crystal & symmetry & case & functional & remark & result \\
\hline
α-quartz silica & No. 154 & nearest-neighbor $\mathrm{Sn_{Si}}$–$\mathrm{Va_{O}}$ pair, spin-1/2 center with charge -1 and roughly C1 symmetry & r2SCAN on HSE06 geometries & - & net spin on all the O atoms 0.32 electrons; net spin on all the Si atoms 0.34 electrons; net spin on all the Sn atoms 0.34 electrons \\
anatase titanium dioxide & No. 141 & $\mathrm{Va_{Ti}}$ defect, q = -3, S = 1/2, approximately C_2v symmetry & r2SCAN on HSE06 geometries & this charge is never the stable one & net spin on all the O atoms 1.07 electrons; net spin on all the Ti atoms -0.07 electrons \\